DFT results

Q: What does HSE give for the F(O)–N(O) complex in monoclinic Ga₂O₃ (charge +1, spin 1/2, on the O site with 3 Ga at a mean 1.91 Å and the O site with 3 Ga at a mean 1.87 Å, about C1 symmetry, nucleus: F with 2 Ga at 1.92 to 2.17 Å, part of the defect, 2.89 Å from the atom with the most spin) (remark: in a test radical the isotropic part was over 25% off the all-electron value)?
A: The ¹⁹F principal hyperfine coupling constant (smallest in magnitude) is 8.99 MHz, the ¹⁹F principal hyperfine coupling constant (intermediate in magnitude) is -9.56 MHz, the ¹⁹F hyperfine A-tensor eigenvalue with the largest absolute value is -9.93 MHz and the core spin-polarization component of the ¹⁹F isotropic HFCC is -2.23 MHz.